Computed values

Within r2SCAN, orthorhombic F6FeNa2Zn [Amm2] is found to have a maximum local spin moment of 3.702 μB.

Nitrogen incorporated on the oxygen sublattice (N(O)) (site 1 of 9) in triclinic O9S2U [P-1] (sublattice concentration 1/18) was studied in r2SCAN, where its ΔE_sub equals 4.74 eV.

monoclinic SSe3Sn2Sr2 [Cm] was studied in PBEsol, where its formation enthalpy equals -1.28 eV/atom.

Gold incorporated on the platinum sublattice (Au(Pt)) in rhombohedral Cu6Pt [R-3m] (sublattice concentration 1/4) was studied in HSE06, where its ΔE_sub equals 0.53 eV.

A (110) slab of tetragonal IrPtSc2 [P4/mmm] (t_film = 9.1 Å) was studied in r2SCAN, where its theoretical E_gap equals 0.00 eV.

Within PBEsol, the (100) surface of Tl2HgSnTe4 [I-42m] (12.6 Å film) is found to have a γ_surf of 0.20 J/m^2.

tetragonal As2HfNi [P4/nmm] was studied in PET-OMat-S (machine-learned potential), where its elastic stiffness constant C44 equals 63.66 GPa, its Hill-averaged Poisson ratio equals 0.351, its longitudinal acoustic velocity (polycrystalline average) equals 4.345 km/s, its polycrystalline shear wave velocity equals 2.080 km/s and its Debye characteristic temperature from elastic data equals 274.9 K.

Within MACE-MPA-0 (machine-learned potential), a neutral sodium-on-lanthanum antisite (Na(La)) in monoclinic LaNaS4Sr2 [P2/m] (relative to the pure elements, supercell of 32 atoms) is found to have a formation energy of 4.37 eV.